Computed values

We ran r²SCAN+U on VOF2 [P1] and found that its electron occupation of the 3d subshell per vanadium atom is 2.9, its DOS-weighted average of E − E_VBM over occupied V 3d states is -3.71 eV, its electron occupation of the 2p subshell per oxygen atom is 4.6, its DOS-weighted average of E − E_VBM over occupied O 2p states is -3.73 eV, its electron occupation of the 2p subshell per fluorine atom is 5.6 and its DOS-weighted average of E − E_VBM over occupied F 2p states is -4.86 eV. When LaPd2Au2Zn [Cmmm] is calculated with r²SCAN, the electron occupation of the 5d subshell per gold atom is 9.6, the Au 5d-band center vs. E_F (occupied states) is -5.09 eV, the electron occupation of the 3d subshell per zinc atom is 10 and the Zn 3d-band center vs. E_F (occupied states) is -7.58 eV. We ran r²SCAN on Sr4Rh3C5 [C2/m] and found that its electron occupation of the 4d subshell per rhodium atom is 8.3, its Rh 4d-band center vs. E_F (occupied states) is -2.30 eV, its electron occupation of the 2p subshell per carbon atom is 3.3 and its C 2p-band center vs. E_F (occupied states) is -4.53 eV. We ran r²SCAN on RbHg3F9 [P6/mmm] and found that its electron occupation of the 4p subshell per rubidium atom is 6.0, its Rb 4p-band center vs. E_F (occupied states) is -8.87 eV, its electron occupation of the 5d subshell per mercury atom is 9.6, its Hg 5d-band center vs. E_F (occupied states) is -4.79 eV, its electron occupation of the 2p subshell per fluorine atom is 5.7 and its F 2p-band center vs. E_F (occupied states) is -2.77 eV.